DFT results

compound & space group & case & method & remark & result \\
\hline
manganese cluster (n = 6) on a monolayer MoTe$_{2}$ support & - & most stable cluster geometry obtained, surface reaction not included & rev-vdW-DF2 & the same calculation in r2SCAN+rVV10 missed its lab check; an atom lies within the surface; includes the cost of raising sunken adatoms to the surface; rests on an intact structure that is metastable against reacting with the surface; the program warned about an electronic state; its magnetic state differs between methods & ΔE for detaching one adatom to infinite separation on the surface -0.92 eV \\
magnesium oxide (MgO) & - & Li-Li pair (Li$_{Mg}$–Li$_{Mg}$), charge 0, spin 1, about D2h symmetry, nucleus: O with 4 Mg at 2.09 to 2.12 Å and 2 Li at 2.38 to 2.39 Å, with the most spin, mean of 2 alike & r2SCAN on HSE06 geometries & HSE06, which gave the structure, may spread the hole too far & ¹⁷O C$_{Q}$ -11.2 MHz; net spin within the atom's Voronoi cell 0.579 electrons \\
bixbyite indium oxide & - & Ge-Zn pair (Ge$_{In}$–Zn$_{In}$), charge +1, spin 1/2, on the In site with 6 O at a mean 2.18 Å and the In site with 6 O at a mean 2.19 Å, about C1 symmetry, nucleus: In with 6 O at 2.16 to 2.26 Å, 2.26 Å from the atom with the most spin & r2SCAN on HSE06 geometries & a lower, rearranged state exists & ¹¹⁵In nuclear quadrupole coupling constant 148 MHz; net spin within the atom's Voronoi cell -0.004 electrons \\
monoclinic zirconia & P2$_{1}$/c, #14 & Si-Si pair (Si$_{Zr}$–Si$_{Zr}$), charge state -1, total spin 1/2, approximate point group C1 & HSE06 & this charge is never the stable one & integrated spin density summed over all O sites 0.31 electrons; integrated spin density summed over all Si sites 0.01 electrons; integrated spin density summed over all Zr sites 0.68 electrons \\
amorphous Ga-Zn oxide (Ga:Zn = 1:5) & - & O atom (neighbours Ga at 1.84 Å (which has 4 O), Ga at 1.88 Å (4 O), Ga at 1.97 Å (3 O); 3.52 Å from the defect) at an O vacancy (charge 0; the missing O was bonded to 1 Ga and 3 Zn; nearest metals Ga at 1.6 Å, Zn at 1.7 Å, Zn at 2.6 Å, Zn at 2.8 Å and Ga at 3.2 Å), 1 eV broadening, energy scale calibrated to ZnO's measured peak & r2SCAN with a full core hole & not checked against measurements; a learned potential made the glass & peak absorption cross section at the oxygen K edge (1st peak out of 3) 1.02 Mb; cross section at the 2nd of 3 maxima in the O K-edge NEXAFS 1.17 Mb; O K-edge absorption cross section at the 3rd of 3 peaks 0.71 Mb \\
amorphous In-Ga-Zn-O (In:Ga:Zn = 2:3:1) & - & Ga atom (bonded to 5 O; to 4 O without the defect; 3.72 Å from the defect) at interstitial H (charge +1; as a hydroxyl; nearest metals Ga at 2.5 Å, In at 2.7 Å, In at 2.9 Å, Zn at 3.1 Å and Ga at 3.1 Å) & r2SCAN & such values missed their lab check; a learned potential made the glass & gallium-71 quadrupolar coupling C_Q 10.7 MHz; EFG asymmetry parameter η 0.84 \\
one Si atom on free-standing graphene with a divacancy & - & - & RPBE-D3(0) on r2SCAN+rVV10 geometries & r2SCAN+rVV10 missed the one such barrier measured; partly strain, at r2SCAN+rVV10's lattice constant & transition-state energy for passing through, relative to an adatom on the pristine sheet -1.73 eV \\
a-Ga-Zn-O (cation ratio Ga:Zn = 1:2) & - & O atom (bonded to 1 Ga and 3 Zn at 1.93 to 2.06 Å), quenched structure 4, no defects & r2SCAN with semicore states & such values missed their lab check; a learned potential made the glass & C_Q(¹⁷O) -1.95 MHz \\